{"formula": "Ru", "sg": "P63/mmc", "case": "V on Ru's site at the I1 stacking fault on (0001)", "xc": "r²SCAN", "Bader charge of V at the site nearest the fault plane [e]": 1.16, "shortest interatomic distance from V at the site adjacent to the fault plane (closest site) [Å]": 2.655, "Bader charge on V in the bulk-like region far from the fault [e]": 1.17, "nearest-neighbor distance of V far from the fault [Å]": 2.62, "defect relaxation volume away from the fault, in the bulk-like region [Å³]": -0.4}